With SevenNet-0 (machine-learned potential), we obtain for tetragonal GaMoO₄F (P4/nmm, No. 129) (under 8 GPa pressure) a lowest optical phonon at the zone centre (negative if imaginary) of -122.9 cm⁻¹.
With r2SCAN+SOC, we obtain for HfGe2 (Cmcm) (+1% uniaxial strain along [001]) a density of states within about 0.2 eV of the Fermi level of 0.256 states/eV per atom.